Calculations on a free-standing (112) film of 3 cation layers cut from tetragonal (P42/nmc) HfO2 (indexed on a 3.6 × 3.6 × 5.2 Å cell, bare, held to its symmetry) with r²SCAN+rVV10 (remark: not checked against measurements; keeps its phase only while its symmetry is held) yield a vertical distance from cation layer 1 to cation layer 2, counted from the surface and averaged over the upper and lower faces of 1.690 Å.